Computed values

With HSE, we obtain for a (101)-oriented surface of Ga3NbZr4 (#140) (9.4 Å thick) a workfunction of 3.7 eV.
Calculations on Ta3Sn (Pm-3n) with r2SCAN+rVV10+SOC yield an electronic density of states near the Fermi level (within about 0.4 eV) of 0.960 states/eV per atom.
Calculations on Cd2SSe2Zn (#36) with r2SCAN+D4 yield an E_form of -0.8 eV/atom.
Calculations on the (11-20) surface of Ga3NPSb (P3m1) (5.6 Å film) with HSE yield a valence band maximum below the vacuum level of 5.2 eV.